Simulation summary

Crystal & Case & Functional & Remark & Result \\
\hline
clean AlN(0001) surface with aluminum adatoms in a (2×2) arrangement & neutral Sc atom on Al's site, 1.00 nm² cell & r2SCAN+rVV10 & this method missed its lab check; includes a rearrangement of the surface & segregation energy E(adatom) − E(L5) 0.64 eV \\
clean InN(0001) surface with indium adatoms in a (2×2) arrangement & neutral Ca atom on In's site, 1.30 nm² cell & r2SCAN+rVV10 & this method missed its lab check; includes a rearrangement of the surface; its electronic state is in doubt; the polar slab has an unscreened field; the reference's carrier lies at the surface, so it depends on that one's depth & segregation energy E(adatom) − E(L5) 1.07 eV; E_seg (atomic layer 5 → adatom-bearing site in layer 1, negative = favorable) -0.61 eV; segregation energy E(threefold top-layer site) − E(atomic layer 5) -0.90 eV; segregation energy from the fifth to the third atomic layer (negative if favorable) -0.01 eV \\